Within r²SCAN+U, gillespite (BaFeSi4O10) (remark: the magnetic order is undecided) is found to have a largest atomic moment of 3.45 μB, a magnetisation of 0.20 T and a lead of parallel spins over the best other order of 0.0 meV per magnetic atom.

A neutral titanium monovacancy in triclinic Zr3Ti6SbO20 (P1, No. 1) (under titanium-rich conditions) was studied in r2SCAN meta-GGA, where its defect formation energy equals 8.41 eV.

tetragonal Cu3MgCdIn3Si4S16 (P-4, No. 81) was studied in r2SCAN meta-GGA, where its volume equals 22.4 Å³ per atom.

tetragonal Na8GdGa4AlGe6O24(BH4)2 (P-4, No. 81) was studied in r2SCAN meta-GGA, where its bulk modulus equals 47 GPa.

rhombohedral CaAl2Te2S2 (R-3m, No. 166) was studied in r2SCAN meta-GGA, where its volume equals 29.0 Å³ per atom.

cubic PtSbAs (P213, No. 198) was studied in r²SCAN+rVV10, where its net moment equals 0.00 μB per atom.

Within r2SCAN meta-GGA, the monoclinic LiMgAlNb6O11 (001) surface (P21/m, No. 11) is found to have a surface energy of 1.52 J/m².

trigonal Sc5Hf2Cd2B12 (P-3m1, No. 164) was studied in r2SCAN meta-GGA, where its energy of formation equals -0.85 eV per atom.

Within r2SCAN meta-GGA, the cubic Mg2Ti6C7 (111) surface (Fm-3m, No. 225) is found to have a surface energy of 0.64 J/m².

rhombohedral Cs7K2Ag3As2I6 (R-3m, No. 166) was studied in r²SCAN+rVV10, where its energy of formation equals -1.24 eV per atom.

ZnAl2SnAs4 (I-4) was studied in HSE06 hybrid DFT, where its theoretical least direct gap equals 1.55 eV.

Within r2SCAN meta-GGA, tetragonal Ba2Nb7H2O8 (I4/mmm, No. 139) is found to have a volume of 14.3 Å³ per atom.